First-principles data

TiCu2 in P6/mmm / LDA / density of states within about 0.4 eV of the Fermi energy: 0.722 states/eV per atom
rhombohedral Zr4NbCN4 in R-3m, No. 166 / r2SCAN+SOC / density of states within about 0.4 eV of the Fermi energy: 0.314 states/eV per atom
tetragonal RhPd4Zn5 in P4/mmm, No. 123 / r2SCAN / density of states within about 0.4 eV of the Fermi energy: 0.261 states/eV per atom
rhombohedral AuSn3Te4 in R3m, No. 160, neutral C interstitial, 32-atom supercell / PBEsol / density of states within about 0.4 eV of the Fermi energy: 0.411 states/eV per atom
trigonal GaAl3N2As2 in P3m1, No. 156 / HSE06 / density of states within about 0.4 eV of the Fermi energy: 0.069 states/eV per atom
2H-TaSe2, Au substituting for Ta, 1 in every 8 substituted / r2SCAN+D3(BJ) (remark: doubtful: the cells may differ in a second way, such as a distortion that only some of them made, so their differences needn't come from the stated change) / density of states within about 0.4 eV of the Fermi energy: 0.400 states/eV per atom
CaPtGeSi2 in I4mm, Zn substituting for Ge, 1 in 9 / HISS / density of states within about 0.4 eV of the Fermi energy: 0.227 states/eV per atom
tetragonal Sc4Ru3Si in P4/mmm, No. 123, neutral O interstitial, 32-atom supercell / PBEsol / density of states within about 0.4 eV of the Fermi energy: 0.507 states/eV per atom
MoNiAu2 in P4mm, Ag substituting for Au (next to 8 Au and 4 Mo), 1 in 16 / r2SCAN+SOC (remark: doubtful: the cells may differ in a second way, such as a distortion that only some of them made, so their differences needn't come from the stated change) / density of states within about 0.4 eV of the Fermi energy: 0.622 states/eV per atom
trigonal Hf2Ta2SSe7 in P3m1, No. 156, neutral missing Se atom (site 4 of 7), 36-atom supercell / HISS (remark: doubtful: the cell's symmetry or starting geometry may have kept it from a lower structure) / density of states within about 0.4 eV of the Fermi energy: 0.413 states/eV per atom
tetragonal Cr2Co in I4/mmm, No. 139 / HSE06 / density of states within about 0.4 eV of the Fermi energy: 0.464 states/eV per atom
tetragonal HfNi2Si2 in I4/mmm, No. 139, Li substituting for Ni, 1 in every 10 substituted / HSE06 / density of states within about 0.4 eV of the Fermi energy: 0.330 states/eV per atom